Simulation summary

## La/W co-substituted Pca2₁ Hf0.5Zr0.5O2 (La on 6.25% of cation sites, W on 3.12% of cation sites), stress-free, one quasi-random Zr15Hf14La2WO64 cell
r2SCAN+rVV10 results
mass density: 8.111 g/cc
effective frequency of the polar lattice vibrations: 290 cm⁻¹

## Ru72Ta18C10 (amorphous), melt-quenched
PBEsol results
remark: a learned potential made the glass
mass density: 13.0 g/cc

## Ru (P63/mmc), Ni randomly substituted for Ru, 3.1 per 100 lattice sites
PBEsol results
ρ: 12.6 g/cc
volumetric strain with respect to the ideal crystal with an equal number of sites (error bar of at least 0.5 percentage points): -0.7 %

## Ru2Al3 intermetallic (I4/mmm), random distribution of interstitial nitrogen, 6.0 per 100 lattice sites
PBEsol results
ρ: 6.87 g/cc
volumetric strain with respect to the ideal crystal with an equal number of sites (error bar of at least 0.5 percentage points): 3.0 %

## monoclinic (P21/c) HfO2 with Ba on 3.12% of the cation sites and Ta on 6.25% of the cation sites, stress-free, one quasi-random Hf29Ta2BaO64 cell
r2SCAN+rVV10 results
mass density: 10.074 g/cc
effective frequency of the polar lattice vibrations: 333 cm⁻¹

## Ti48W12N40 (amorphous), melt-quenched
PBEsol results
remark: a learned potential made the glass
mass density: 7.23 g/cc

## amorphous In-Sn oxide (In:Sn = 1:1)
r²SCAN results
remark: a learned potential made the glass; this method missed its lab check
density: 6.70 g/cm³

## Hf0.5Zr0.5O2 (polar orthorhombic, Pca2_1) with Sr on 3.12% of cation sites and O-site vacancies of which 1.56% of O sites are compensating and 1.56% uncompensated, stress-free, one quasi-random Zr16Hf15SrO62 cell
r2SCAN+rVV10 results
mass density: 8.030 g/cc
effective frequency of the polar lattice vibrations: 296 cm⁻¹

## NiSi (nickel silicide) (Pnma), Ga randomly substituted for Si, 12.0 per 100 lattice sites, or 24% of the Si sites
PBEsol results
remark: a cell changed shape, which a film might not allow
ρ: 6.67 g/cc
volumetric strain with respect to the ideal crystal with an equal number of sites (error bar of at least 0.5 percentage points): 1.8 %

## Cu2Al3 (amorphous), melt-quenched
PBEsol results
remark: a learned potential made the glass
mass density: 4.84 g/cc
volume change from the P-3m1 crystal with as many atoms (uncertain by 0.5 points or more): -1.6 %

## Ta (Im-3m), Ir randomly substituted for Ta, 12.0 per 100 lattice sites
PBEsol results
ρ: 17.8 g/cc
volumetric strain with respect to the ideal crystal with an equal number of sites (error bar of at least 0.5 percentage points): -3.1 %

## solid Fe(C11H19Si)2 (C11H19Si has SMILES CC1(C)C=C[C-]([Si](C)(C)C)C=C1), molecular crystal, space group P21/c, 8 formula units per primitive cell
rev-vdW-DF2 results
ρ: 1.217 g/cc
unique-axis length: 11.256 angstrom

## solid Cr(C10H9)2 (C10H9 has SMILES Cc1cc2cccc[c-]2c1), molecular crystal, space group P21/c, 2 formula units per primitive cell
rev-vdW-DF2 results
ρ: 1.346 g/cc
unique-axis length: 7.695 angstrom
Γ-point frequency of the lowest optical branch: 35 cm⁻¹

## amorphous tin zinc oxide with Sn:Zn = 1:2
r²SCAN results
remark: a learned potential made the glass; this method missed its lab check
density: 5.98 g/cm³

## solid La(C11H20NO2)3 (C11H20NO2 has SMILES COCCN=C(C)C=C([O-])C(C)(C)C), molecular crystal, space group P21/c, 4 formula units per primitive cell, hypothetical packing copied from the Gd analogue
rev-vdW-DF2 results
ρ: 1.325 g/cc
unique-axis length: 25.265 angstrom

## solid Zn(C18H24N3)2 (C18H24N3 has SMILES CC(C)(C)c1cccc([N-]c2cccc(C(C)(C)C)n2)n1), molecular crystal, space group P21, 4 formula units per primitive cell
rev-vdW-DF2 results
ρ: 1.212 g/cc
unique-axis length: 20.314 angstrom